## CuPt [#187]
r2SCAN meta-GGA results
average Fermi velocity: 8.024 10⁵ m/s